Calculated properties

Compound, System, Theory, Remark, O-N bond length [Å], "Highest harmonic wavenumber of the defect's atoms, with the host held [cm-1]", Bader charge of that O [e], Bader charge of that N [e]
N_O in a-InGaZnO4, "charge +1, as N bonded to an O, with O bonded to Ga at 1.87 Å, Zn at 2.01 Å, and N bonded to Ga at 1.96 Å, In at 2.12 Å, In at 2.31 Å", r2SCAN meta-GGA, a learned potential made the glass, 1.500, 825, -0.90, -0.85